DFT results

Al≡Si3 in place of •C≡Si3 near the {0001} 4H-SiC–SiO2 interface, 0.9 Å into the 4H-SiC from its (000-1) carbon-face interface with SiO2 (interface 2) by HISS (remark: one site in one model; shallow levels aren't counted; includes a wider rearrangement of the stack; its depth differs with its charge) → q(EF = E_VBM), 4H-SiC 4 e, stable defect charge in the n-type limit (EF = E_CBM) of 4H-SiC -1 e